[EV93] CdInAsS (space group R3m), (11-20) surface, 12.7 Å film: calculated band gap = 1.36 eV